Q: What does r²SCAN+rVV10 give for the etch step (*Ge)2GeF2 + HF(g) → (*Ge)GeF3 + *GeH (HF breaking the Ge-Ge back bond; once the site has reacted with 1 F2) on Si$_{0.5}$Ge$_{0.5}$(100)-(2×1) surface, each dimer atom capped by one F (periodic surface cell, 1.22 nm² in area) (remark: one random arrangement of the alloy)?
A: The ZPE(TS) − ZPE(adsorbed state) is -0.11 eV, the ZPE correction to the transition-state energy (vs. separated reactants) is -0.04 eV, the ΔZPE of adsorption before reaction is 0.08 eV and the zero-point energy correction to the reaction energy, from separated reactants to product is 0.01 eV.

Q: What does r²SCAN+rVV10 give for the etch step (*O)(*Si)(*SiF)SiF + HF(g) → (*Si)(*SiF)SiF2···*OH (HF adding across the Si-O back bond; O inserted in one of its back bonds) on Si(100)-(2×1), with one F on each dimer atom (1.18 nm² cell)?
A: The ΔE$_{ZPE}$, adsorbed reactant to TS is -0.06 eV, the zero-point energy correction to the TS energy with respect to the isolated reactants is 0.00 eV, the ΔZPE for reactant adsorption is 0.06 eV and the ZPE correction to the reaction energy (separated reactants → product) is 0.10 eV.